* scheelite-type thorium germanate, biaxially strained by +1.5% in the (001) plane, cell otherwise fixed: DFT (PBEsol) (remark: doubtful) harmonic mean of the directional hole effective masses 1.704 m_e
* In2NSb (P-4m2, no. 115): r2SCAN meta-GGA single-crystal elastic constant C44 22.51 GPa